First-principles data

Compound & Symmetry & System & Method & Remark & Formation energy from the elements [eV per atom] & measured \\
\hline
Zn$_2$SiGeAs$_4$ & Pc & - & r²SCAN & - & -0.25 & - \\
TiTaAlC & P$\bar{6}$m2 & - & GGA-PBEsol & - & -0.71 & - \\
LiPTeO$_6$ & Imma & - & r²SCAN & - & -1.57 & - \\
Ta2N & I41/amd & - & TPSS & doubtful: it includes the strain energy of another functional's geometry & -0.86 & Ta2N (phase not stated): formation enthalpy -65 kcal/mol, or -0.94 eV/atom (298 K) \\
VNbC$_2$ & R$\bar{3}$m & - & GGA-PBE & - & -0.51 & - \\
SnZnSe$_2$ & I4/mcm & - & GGA-PBE & - & -0.03 & - \\
PbGeBr$_6$ & P312 & - & revPBE & doubtful: it includes the strain energy of another functional's geometry & -0.81 & - \\
Pt$_4$GeSi$_3$ & R3m & - & GGA-PBEsol & - & -0.54 & - \\
SnSi$_2$ & I4$_1$/amd & - & r2SCAN+D3(BJ) & - & 0.35 & - \\
BaBiS$_2$F & P4/nmm & - & PBE+D3 & - & -1.84 & - \\
tungsten digermanide & I4/mmm & - & GGA-PBE & doubtful: it includes the strain energy of another functional's geometry & 0.16 & - \\
wurtzite mercuric telluride & P6$_3$mc & wurtzite input cell & optB88-vdW & - & -0.17 & HgTe (cubic, F-43m): formation enthalpy -32.2 kJ/mol (298 K) \\